With rVV10, we obtain for Mo2S3Te in C2/m, #12 (remark: doubtful) a mean electron mass of 0.85 m_e.
With r2SCAN+rVV10+SOC, we obtain for the point defect Pb(In) (site 1 of 2) in In4GaAlAs6 in C222, #21 (1 of 8 replaced) (remark: doubtful: it includes the strain energy of another functional's geometry) a substitution energy of 1.5 eV.